First-principles data

When a Zn atom (bonded to 4 O at 1.91 to 2.05 Å) in low-density a-InGaZnO4 model with ρ = 5.53 g·cm⁻³ (pristine structure from quench run 1) is calculated with r2SCAN with semicore states (remark: such values missed their lab check; a learned potential made the glass), the quadrupole coupling C_Q of ⁶⁷Zn is 17.5 MHz.